rev-vdW-DF2//r²SCAN+rVV10 predicts that the etch step (*O)3SiF + FNO(g) → (*O)2SiF2 + *ONO (FNO breaking the Si-O back bond) on amorphous SiO₂ with a surface OH density of 4.1 nm⁻² (central Si with r(Si–F) = 1.58 Å and r(Si–O) = 1.60, 1.61, 1.63 Å before reaction, scissile bond 1.60 Å, A_cell = 1.45 nm²) (remark: r2SCAN+rVV10 missed its lab check on barriers; a lower path may exist; one patch of a glass that a learned potential made; one site of one small amorphous model; the reference surface relaxed to a lower form; the surface is metastable, as it has a lower form) has a ΔE‡ relative to the adsorbed reactants of 0.53 eV, a transition-state energy minus the sum of the isolated reactant energies of 0.09 eV, a back-reaction barrier of 0.07 eV and an overall energy barrier (largest rise from any state to a later one) of 0.53 eV. rev-vdW-DF2//r²SCAN+rVV10 predicts that the etch step (*Si)2(*SiCl)GeCl + HCl(g) → (*Si)2GeCl2 + *SiHCl (HCl breaking the Ge-Si dimer bond; Ge in place of the reacting Si atom) on Si(100) 2×1 with both atoms of every dimer bearing one Cl (1.18 nm² supercell) (remark: r2SCAN+rVV10 missed its lab check on barriers; a lower path may exist) has an intrinsic barrier from the adsorbed state of 1.83 eV, a relative energy of the transition state, with the separated reactants as zero of 1.66 eV and a transition-state energy relative to the final state, E_TS − E_FS of 1.34 eV. rev-vdW-DF2//r²SCAN+rVV10 predicts that the etch step (*GeH)(*Si)2SiH + H2O(g) → (*GeH)(*Si)SiH(OH) + *SiH (H2O breaking the Si-Si back bond) on hydrogen-passivated Si₀.₅Ge₀.₅(100)-2×1 surface with a single H bonded to every dimer atom (central Si, starting bonds to H/Si/Si/Ge = 1.49/2.35/2.36/2.46 Å, dissociation of the 2.36 Å bond, 1.22 nm² per cell) (remark: r2SCAN+rVV10 missed its lab check on barriers; one random arrangement of the alloy) has a ΔE‡ relative to the adsorbed reactants of 1.45 eV, a transition-state energy minus the sum of the isolated reactant energies of 1.23 eV, a back-reaction barrier of 1.36 eV and an overall energy barrier (largest rise from any state to a later one) of 1.45 eV. rev-vdW-DF2//r²SCAN+rVV10 predicts that the reaction O-H* + Hf(MeCp)2Me2 → O-Hf(MeCp)Me2* + MeCpH (Hf(MeCp)2Me2 = dimethylbis(methylcyclopentadienyl)hafnium) on amorphous Ta2O5 with 4.7 OH per nm² (1.27 nm² cell) (remark: r2SCAN+rVV10 missed its lab check on barriers; one patch of a glass that a learned potential made; the slab has a lower form) has a transition-state energy relative to the adsorbed state of 1.25 eV and a transition-state level, with the zero of energy at the separated reactants of 0.04 eV.